Task: estimate the r2SCAN+U result for KCeCr2O8 (space group P-3m1).
Answer: magnitude of CQ(Cr) 3.31 MHz and highest ν_NQR(Cr) 1.65 MHz

Q: What does r2SCAN+rVV10 give for Na2PdBr5 (space group Cmcm)?
A: The main component Vzz of the EFG tensor at Na is 0.74 ×10²¹ V/m², the electric field gradient asymmetry η at the sodium nucleus is 0.04, the magnitude of CQ(Na) is 1.87 MHz and the highest ν_NQR(Na) is 0.937 MHz.